HfZr2N3 [Immm] was studied in r2SCAN meta-GGA, where its density equals 9.37 g/cm3, its E_compound − E_competing phases equals 40 meV/atom, its E_coh equals 7.28 eV atom⁻¹ and its electronic DOS g(E_F) equals 0.31 per eV per atom.

Within r2SCAN+rVV10, rhombohedral Bi2TeSe2 [R3m, no. 160] is found to have a net spin moment of 0.0 Bohr magnetons per atom.

Cu3AsTe4 [I-42m] was studied in HSE06+D3, where its volume per atom equals 25 Å³ per atom.

Within HSE06 hybrid DFT, cubic CaCu6O8 [Fm-3m, no. 225] is found to have a density of 4.70 g/cm3 and an E_compound − E_competing phases of 108 meV/atom.